boron nitride (BN) in F-43m, point defect Cr_B, S = 1 center with charge +1, pseudo-Td symmetry by HSE06 → summed spin population Σρ(B) 0.14 electrons, summed spin population Σρ(Cr) 1.97 electrons, summed spin population Σρ(N) -0.10 electrons
4H-silicon carbide in P63mc, B_C–Be_Si pair, polytype: 4H, defect charge: -2, total spin: 1/2, Si site: hexagonal, C site: quasi-cubic, approx. defect point group: Cs by r²SCAN on HSE06 geometries → summed spin population Σρ(B) 0.49 electrons, summed spin population Σρ(Be) 0.16 electrons, summed spin population Σρ(C) 0.25 electrons, summed spin population Σρ(Si) 0.10 electrons